{"formula": "Cu1 Ga2 Te4", "sg": "I-42m, #121", "xc": "r²SCAN+rVV10", "energy width of the hyperbolic regime [eV]": 0.24, "C* value in CIELAB colour space": 8, "L* value": 59, "CIE a*": -4, "b* component in CIE L*a*b* color space": -7, "lowest plasma energy ħω_p over all polarisations [eV]": 2.34}
{"formula": "Ir3 Ni2 Sr1", "sg": "P6/mmm, #191", "xc": "r2SCAN meta-GGA", "energy width of the hyperbolic regime [eV]": 0.00, "C* value in CIELAB colour space": 4, "L* value": 85, "CIE a*": 0.00, "b* component in CIE L*a*b* color space": -3, "lowest plasma energy ħω_p over all polarisations [eV]": 4.19}
{"formula": "La1 Sn1 Zn1", "sg": "P63/mmc, #194", "xc": "r2SCAN meta-GGA", "energy width of the hyperbolic regime [eV]": 0.00, "C* value in CIELAB colour space": 3, "L* value": 77, "CIE a*": 1, "b* component in CIE L*a*b* color space": 3, "lowest plasma energy ħω_p over all polarisations [eV]": 1.22}
{"formula": "Sc4Pt3Al16", "sg": "P4/mmm", "xc": "r2SCAN meta-GGA", "energy width of the hyperbolic regime [eV]": 0.00, "C* value in CIELAB colour space": 2, "L* value": 80, "CIE a*": -1, "b* component in CIE L*a*b* color space": 1, "lowest plasma energy ħω_p over all polarisations [eV]": 2.19}
{"formula": "In1 Li2 Pt1", "sg": "F-43m, #216", "xc": "r2SCAN meta-GGA", "energy width of the hyperbolic regime [eV]": 0.00, "C* value in CIELAB colour space": 21, "L* value": 90, "CIE a*": -4, "b* component in CIE L*a*b* color space": 20, "lowest plasma energy ħω_p over all polarisations [eV]": 7.26}
{"formula": "Ni2MnAl", "sg": "Fm-3m", "xc": "r2SCAN meta-GGA", "energy width of the hyperbolic regime [eV]": 0.00, "C* value in CIELAB colour space": 6, "L* value": 73.3, "CIE a*": -4, "b* component in CIE L*a*b* color space": 4, "lowest plasma energy ħω_p over all polarisations [eV]": 6.84}
{"formula": "Bi2 La5 Sn2", "sg": "Cmce, #64", "xc": "r2SCAN meta-GGA", "energy width of the hyperbolic regime [eV]": 0.00, "C* value in CIELAB colour space": 2, "L* value": 70, "CIE a*": -2, "b* component in CIE L*a*b* color space": -1, "lowest plasma energy ħω_p over all polarisations [eV]": 1.24}
{"formula": "Co3 Y2", "sg": "Cmce, #64", "xc": "r²SCAN+rVV10", "energy width of the hyperbolic regime [eV]": 0.00, "C* value in CIELAB colour space": 2, "L* value": 77, "CIE a*": 0.00, "b* component in CIE L*a*b* color space": -2, "lowest plasma energy ħω_p over all polarisations [eV]": 1.32}
{"formula": "Bi1 In1 Sn1", "sg": "Pnma, #62", "xc": "r²SCAN+rVV10", "energy width of the hyperbolic regime [eV]": 0.00, "C* value in CIELAB colour space": 0.0, "L* value": 92.2, "CIE a*": 0.00, "b* component in CIE L*a*b* color space": 0.0, "lowest plasma energy ħω_p over all polarisations [eV]": 5.59}
{"formula": "S1 Sb2", "sg": "P-3m1, #164", "xc": "r²SCAN+D4", "energy width of the hyperbolic regime [eV]": 0.00, "C* value in CIELAB colour space": 2, "L* value": 79, "CIE a*": -1, "b* component in CIE L*a*b* color space": -1, "solar absorptance of a flat surface [%]": 51}
{"formula": "Al1 Mn1 Pt2", "sg": "I4/mmm, #139", "xc": "r2SCAN meta-GGA", "energy width of the hyperbolic regime [eV]": 0.00, "C* value in CIELAB colour space": 4, "L* value": 80, "CIE a*": 1, "b* component in CIE L*a*b* color space": 4, "lowest plasma energy ħω_p over all polarisations [eV]": 2.64}
{"formula": "C2 Nb1 V1", "sg": "R-3m, #166", "xc": "r2SCAN meta-GGA", "energy width of the hyperbolic regime [eV]": 0.00, "C* value in CIELAB colour space": 1, "L* value": 73.7, "CIE a*": -1, "b* component in CIE L*a*b* color space": -1, "E_p,mid/E_p,max of the three principal plasma energies": 1}
{"formula": "Cu2 Pr1 Sn2", "sg": "P4/nmm, #129", "xc": "r2SCAN meta-GGA", "energy width of the hyperbolic regime [eV]": 0.00, "C* value in CIELAB colour space": 1, "L* value": 79, "CIE a*": -1, "b* component in CIE L*a*b* color space": 1, "lowest plasma energy ħω_p over all polarisations [eV]": 3.75}
{"formula": "Bi3 N2 Sr9", "sg": "P-3m1, #164", "xc": "r²SCAN+rVV10", "energy width of the hyperbolic regime [eV]": 0.00, "C* value in CIELAB colour space": 15, "L* value": 58.6, "CIE a*": -7, "b* component in CIE L*a*b* color space": -13, "lowest plasma energy ħω_p over all polarisations [eV]": 2.02}
{"formula": "P2 Pd6 Sr1", "sg": "Pa-3, #205", "xc": "r2SCAN meta-GGA", "energy width of the hyperbolic regime [eV]": 0.00, "C* value in CIELAB colour space": 1, "L* value": 73, "CIE a*": 0.00, "b* component in CIE L*a*b* color space": 1, "lowest plasma energy ħω_p over all polarisations [eV]": 1.97}
{"formula": "C1 N4 Ti5", "sg": "R-3m, #166", "xc": "r2SCAN meta-GGA", "energy width of the hyperbolic regime [eV]": 0.00, "C* value in CIELAB colour space": 26, "L* value": 64, "CIE a*": 23, "b* component in CIE L*a*b* color space": 12, "lowest plasma energy ħω_p over all polarisations [eV]": 6.16}
{"formula": "BiInO4", "sg": "Cmmm", "xc": "r²SCAN+rVV10", "energy width of the hyperbolic regime [eV]": 0.00, "C* value in CIELAB colour space": 1, "L* value": 50, "CIE a*": 1, "b* component in CIE L*a*b* color space": 0.0, "solar absorptance of a flat surface [%]": 81}
{"formula": "La3Ir3O11", "sg": "Pn-3", "xc": "r2SCAN meta-GGA", "energy width of the hyperbolic regime [eV]": 0.00, "C* value in CIELAB colour space": 9, "L* value": 48, "CIE a*": -7, "b* component in CIE L*a*b* color space": -6, "lowest plasma energy ħω_p over all polarisations [eV]": 0.61}
{"formula": "Cu1 Hf2 Si2", "sg": "C2/m, #12", "xc": "r2SCAN meta-GGA", "energy width of the hyperbolic regime [eV]": 0.00, "C* value in CIELAB colour space": 3, "L* value": 75, "CIE a*": -1, "b* component in CIE L*a*b* color space": 3, "lowest plasma energy ħω_p over all polarisations [eV]": 3.22}
{"formula": "Bi4 La2 Zn1", "sg": "P-4m2, #115", "xc": "r2SCAN meta-GGA", "energy width of the hyperbolic regime [eV]": 0.14, "C* value in CIELAB colour space": 3, "L* value": 74.1, "CIE a*": 0.00, "b* component in CIE L*a*b* color space": -3, "lowest plasma energy ħω_p over all polarisations [eV]": 2.18}
{"formula": "yttrium nickel borocarbide", "sg": "I4/mmm, #139", "xc": "r2SCAN meta-GGA", "energy width of the hyperbolic regime [eV]": 0.00, "C* value in CIELAB colour space": 4, "L* value": 76, "CIE a*": 4, "b* component in CIE L*a*b* color space": -2, "lowest plasma energy ħω_p over all polarisations [eV]": 4.34}
{"formula": "In4 Mg5 Pd2", "sg": "Pbam, #55", "xc": "r2SCAN meta-GGA", "energy width of the hyperbolic regime [eV]": 0.00, "C* value in CIELAB colour space": 3, "L* value": 91, "CIE a*": -1, "b* component in CIE L*a*b* color space": 3, "lowest plasma energy ħω_p over all polarisations [eV]": 4.23}
{"formula": "Sb8 Te3", "sg": "R-3m, #166", "xc": "r²SCAN+D4", "energy width of the hyperbolic regime [eV]": 0.00, "C* value in CIELAB colour space": 3, "L* value": 88, "CIE a*": 1, "b* component in CIE L*a*b* color space": -3, "solar absorptance of a flat surface [%]": 32}
{"formula": "Hf8ON2", "sg": "C2/m", "xc": "r2SCAN meta-GGA", "energy width of the hyperbolic regime [eV]": 0.00, "C* value in CIELAB colour space": 2, "L* value": 74, "CIE a*": 0.00, "b* component in CIE L*a*b* color space": 2, "lowest plasma energy ħω_p over all polarisations [eV]": 2.44}